r²SCAN-D4//ωB97X-D3(BJ) gives the gas-phase dissociation InMe2(OPh) → InMe(OPh) + CH3 (remark: not checked against measurements) a dissociation energy at 0 K of 2.38 eV. r²SCAN+rVV10 predicts that the reaction Mo(C6H6)2 → Mo(C6H6)* + C6H6* on bare W(110) surface (cell footprint 1.13 nm²) (remark: this method missed its lab check on barriers; a higher saddle may lie on the way; a structure isn't fully relaxed; crowded by its periodic images) has a TS energy relative to separated reactants of -3.70 eV.